Calculated properties

r2SCAN+rVV10 gives Zn at the Ag position in tetragonal Y2CrAgC (P4/mmm, No. 123) (1 in 6) a density of states within about 0.4 eV of the Fermi energy of 0.394 states/eV per atom, a spin polarisation near the Fermi level of -4.77 %, a total magnetization of the cell of 15.27 μ_B and a largest atomic spin magnetic moment of 2.488 μ_B.
WC predicts that Rh3Ge2 (P-3m1) (remark: doubtful) has a density of states within about 0.4 eV of the Fermi energy of 0.323 states/eV per atom.